Q: What does ωB97X-D3(BJ) give for the gas-phase abstraction Co(tmeda)Cl2 + SiH3 → Co(tmeda)Cl + SiH3Cl (tmeda: tetramethylethylenediamine)?
A: The reaction entropy at 298 K and 1 bar is 12.9 J/(mol K) and the zero-point contribution to the reaction enthalpy is 5.9 kJ/mol.

Task: estimate the ωB97X-D3(BJ) result for the formation of Rh(SiClF₂)(CO)₂ from RhCl(CO)₂ and SiF₂ via gas-phase insertion.
Answer: reaction entropy at 298 K and 1 bar -164.4 J/(mol K) and zero-point contribution to the reaction enthalpy 6.5 kJ/mol

Q: What does ωB97X-D3(BJ) give for the gas-phase reaction HfCl4 + cyclo[CH2SiH2CH2SiH2] → Hf(CH2SiH2CH2SiH2Cl)Cl3 (second reactant: a molecular model of a carbosilane ring of two Si; surface modeled: a low-k organosilicate) (remark: the new group bends back onto the metal, which a surface may not allow; the bond is only partly broken in the product)?
A: The reaction entropy at 298 K and 1 bar is -156.4 J/(mol K) and the zero-point contribution to the reaction enthalpy is 4.8 kJ/mol.

Q: What does ωB97X-D3(BJ) give for the addition WOF₄(g) + H₂O(g) → W(OH)₂F₄(g)?
A: The reaction entropy at 298 K and 1 bar is -128.1 J/(mol K) and the zero-point contribution to the reaction enthalpy is 5.2 kJ/mol.